r²SCAN+SOC predicts that Zn replacing Au (ZnAu) in Au1 Pt1 Ti6 in Pm-3 (on 1 of 4 sublattice sites) has a density of states within about 0.4 eV of the Fermi level of 1.095 states/eV per atom.
r²SCAN+rVV10 gives the (110) surface of Ta4W4Mo3 in C2/m (8.9 Å film) a surface energy of 3.68 J/m2.
HSEsol predicts that a (100) film of CaCuP2 (about 10 Å thick (on the ordered crystal's own axes)) (remark: doubtful) has a density of states within about 0.2 eV of the Fermi level of 0.235 states/eV per atom.
LDA predicts that a neutral Al vacancy defect (VAl) (next to 10 Al and 2 Cu) in Al7 Cu1 in P1 (32 atoms per supercell) has a density of states within about 0.4 eV of the Fermi level of 0.356 states/eV per atom.
r²SCAN predicts that Li7 Na1 in Im-3m has a density of states within about 0.4 eV of the Fermi level of 0.423 states/eV per atom and an energy of mixing from Na and Li in the Im-3m structure of 24.61 meV/atom.
HSE06 gives Cd2 Mg1 Te3 in Cc a lattice constant a of 7.995 Å, a lattice constant b of 13.85 Å, a lattice constant c of 8.002 Å, a density of 5.027 g/cm³, a mean distance to the nearest neighbour of 2.812 Å and a β of the conventional cell of 109.5 °.
r²SCAN+D3(BJ) gives a free-standing 2D crystal of Ge1 Sb4 Sn1 Te8 in Pm (1-layer slab) (remark: doubtful: it includes the strain energy of another functional's geometry) a formation energy of -0.06 eV/atom.
HSEsol+SOC gives a (100) slab of As1 Au1 O4 in I-4 (6.0 Å slab) a calculated smallest direct gap of 3.433 eV.
PET-OMat-S+D3(BJ) (machine-learned potential) predicts that Sc replacing Pb (ScPb) in K2PbO3 (potassium metaplumbate) in Cmc2_1 (on 1 of 6 sublattice sites) has a substitution energy of -4.72 eV.
LDA predicts that Al1 Ga1 In4 Sb6 in C2 has a density of states within about 0.4 eV of the Fermi level of 0.405 states/eV per atom.
LDA predicts that a neutral La vacancy defect (VLa) (next to 4 Ge and 2 I) in Ge3 I5 La6 in P-1 (28 atoms per supercell) has a density of states within about 0.4 eV of the Fermi level of 0.426 states/eV per atom.
r²SCAN gives a (100) slab of Al1 Ru4 Ti3 in I4/mmm (8.6 Å slab) a work function of 4.59 eV.
rev-vdW-DF2 gives Mg substituting for W in hexagonal WC in P-6m2 (6.25% Mg) a density of states within about 0.4 eV of the Fermi level of 0.296 states/eV per atom.
r²SCAN+SOC predicts that the neutral N interstitial (N_i) in CsCl-type CaPd in Pm-3m (32-atom simulation cell, Ca-rich chemical potentials) (remark: doubtful: it includes the strain energy of another functional's geometry) has a formation energy of -0.33 eV.
LDA predicts that a neutral S vacancy defect (VS) in In1 S4 Sc2 in I4_1/amd (28 atoms per supercell) has a density of states within about 0.4 eV of the Fermi level of 0.307 states/eV per atom.
MACE-MPA-0 (machine-learned potential) predicts that a (100) slab of Ga1 N6 Sc3 Y2 in C2/m (13.7 Å slab) has a surface energy of 0.87 J/m2.